Calculated properties

We ran DFT-HSE06 on trigonal NiIr₂Si₂ (No. 164) and found that its computed band gap E_g is 0.00 eV.

We ran MS-PBEl on monoclinic BaSrSb₄ (No. 6) (1/1 SL) (remark: doubtful: it includes the strain energy of another functional's geometry) and found that its E_f is -0.72 eV atom⁻¹.

When hexagonal NbMo₂Ru₃ (No. 187) is calculated with SOGGA11 (remark: doubtful: it includes the strain energy of another functional's geometry), the E_f is 0.04 eV atom⁻¹.

We ran DFT (LDA) on CsKAgF5 (Pmmm) (1 + 1 superlattice) (remark: doubtful: it includes the strain energy of another functional's geometry) and found that its E_f is -2.20 eV atom⁻¹.